Calculated properties

Li<sub>4</sub>TiTcO<sub>6</sub> (C2) was studied in r2SCAN, where its mass density equals 4.15 g/cm3, its energy relative to competing phases equals 13 meV per atom and its atomisation energy per atom equals 5.28 eV atom⁻¹.

Within r2SCAN, AgIn3Bi (P4/nmm) is found to have a modulus of rigidity (G) of 13 GPa and a Young's modulus E of 34 GPa.

GdRh<sub>3</sub>B<sub>2</sub> (P6/mmm) was studied in r2SCAN, where its modulus of rigidity (G) equals 69 GPa and its Young's modulus E equals 187 GPa.

Within r2SCAN, BaZr(BO<sub>3</sub>)<sub>2</sub> (R-3c) is found to have a mass density of 4.37 g/cm3, an energy relative to competing phases of -30 meV per atom and an atomisation energy per atom of 6.89 eV atom⁻¹.

PdH (Fm-3m) was studied in the RPA on formation and cohesion (on PBE's orbitals), where its random-phase-approximation (RPA) formation energy equals 0.00 eV atom⁻¹ and its cohesive energy in the random-phase approximation equals 2.95 eV atom⁻¹. Experiment gives it a cohesive energy of 3.29 eV per atom.

Within HSE06, Lu<sub>2</sub>PtHgSn<sub>2</sub> (R3m) is found to have a cell volume per atom of 24.5 Å³/atom.

NaFe<sub>4</sub>As<sub>2</sub> (P4<sub>2</sub>/mnm) was studied in r2SCAN, where its magnetization M equals 0.00 μB per atom.

YMgSn (I4/mmm) was studied in r2SCAN, where its cell volume per atom equals 25.6 Å³/atom.

Within r2SCAN, K<sub>4</sub>NiO<sub>4</sub> (I-42m) is found to have a heat of formation of -1.21 eV atom⁻¹.

SmIr2B (P6222) was studied in PBE, where its bulk modulus B<sub>0</sub> equals 184 GPa.

Within r2SCAN+rVV10, La<sub>2</sub>O<sub>2</sub>Cl (P-3m1) is found to have a computed band gap of 0.00 eV.

Ca<sub>2</sub>Ir<sub>7</sub>Pt<sub>2</sub>B<sub>6</sub> (C222) was studied in r2SCAN, where its mass density equals 13.17 g/cm3, its atomisation energy per atom equals 6.57 eV atom⁻¹ and its electronic DOS g(E<sub>F</sub>) equals 0.17 per eV per atom.